Simulation summary

Formula  Symmetry  Functional  Number of 5s electrons per indium atom in filled states  Indium 5s band centre (filled states only, Fermi level at zero) [eV]  Number of 5p electrons per indium atom in filled states  Indium 5p band centre (filled states only, Fermi level at zero) [eV]  Number of 5s electrons per tin atom in filled states  tin 5s band centre (filled states only, Fermi level at zero) [eV]
SrIn2Sn6  No. 65  DFT (r2SCAN)  1.5  -4.23  1.5  -4.11  1.6  -6.95